Calculated properties

When an O vacancy with added 2 H near the interface of SiO2 on 4H-SiC(11-20) (0.6 Å into the amorphous SiO2 from interface 1) is calculated with TASK (remark: one site in one model; one charge is only metastable; the passivant doesn't stay bonded at the defect; a nearby site is lower; a lower state of another sort isn't counted; the same calculation in HSE06 missed its lab check), the position of the +4/+2 charge transition level relative to the valence-band maximum of 4H-SiC is -1.99 eV.